Calculated properties

Within PBEsol, S-site Sb (Sb_S) in ordered CdS0.5Te0.5 (P3m1) ((0001) biaxial strain ε∥ = +3% (ordered-cell indexing), 16.7% Sb) is found to have a lattice constant a of 4.477 Å, a lattice constant c of 7.057 Å, a mean distance from the doped site to its 4 nearest neighbours of 2.782 Å and a change in volume per atom of 1.387 %.
Within PBEsol, a (001) slab of BaSiN2 (Cmce) (7.6-Å-thick slab) is found to have a mean distance to the nearest neighbour of 1.938 Å, a distance between the film's outermost nuclei of 6.320 Å and a shortest distance between two atoms of 1.649 Å.
Within WC, a (010) slab of cotunnite (PbCl2) (Pnma) (6.7-Å-thick slab) is found to have an ionization potential of 7.35 eV.
A (100) slab of Pb3NiP4 (I-42m) (8.9-Å-thick slab) was studied in PBE, where its mean distance to the nearest neighbour equals 2.393 Å, its distance between the film's outermost nuclei equals 7.468 Å and its shortest distance between two atoms equals 2.138 Å.